Calculated properties

1. ScSeS in P-1: DFT-PBEsol bulk modulus 57 GPa
2. SiSn in P63mc, +2% biaxial strain in the (0001) plane: DFT-PBEsol lowest q = 0 optical phonon frequency ν_opt (minus sign if imaginary) 46.59 1/cm
3. Ti5Se4 in I4/m: GAM volume 18.1 Å^3/atom
4. Co2TiSi2 in I4/mmm: PET-OMat-S (machine-learned potential) G_H 74.62 GPa, Young's modulus (Voigt–Reuss–Hill average) 195.9 GPa, elastic modulus C11 248.8 GPa, elastic modulus C12 135.7 GPa, elastic modulus C13 124.9 GPa, elastic modulus C33 302.1 GPa